Simulation summary

1. bcc W Σ5 (210)[001] symmetrical tilt grain boundary containing Mg, substituting for W, 1.11 solute atoms per nm²: PBEsol + Landauer transport (remark: the same calculation in r2SCAN missed its lab check on pure metals' clean boundaries; may not be converged) added area-specific resistance vs. the undoped boundary 0.080 fΩ m², Sharvin-corrected specific resistance 1.41 fΩ m², average reflection probability R 56.9 %, conductance per area from the Landauer formula 0.4030 ×10¹⁵ S/m²